A sheet of O3Tl4 (under an in-plane biaxial strain of -1%) was studied in HSE06@PBE, where its ionization energy equals 4.94 eV.
A sheet of Hf2S6Sn was studied in WC, where its ionization energy equals 6.52 eV.
A sheet of gallium(II) telluride (under an in-plane biaxial strain of +1%) was studied in GGA-PBEsol, where its ionization energy equals 5.32 eV.
Within GGA-PBEsol, a sheet of Br4CuGa (under an in-plane biaxial strain of +2%) is found to have an ionization energy of 5.16 eV.